First-principles data

Calculations on Mn3ZnO7 in R-3 with r²SCAN+U+rVV10 yield a nearest neighbours (Mn–O) of 1.85 Å and a nearest neighbours (Zn–O) of 1.94 Å. Calculations on IrAu5Zn6 in C2/m with r2SCAN yield a nearest neighbours (Ir–Zn) of 2.64 Å and a nearest neighbours (Au–Zn) of 2.69 Å.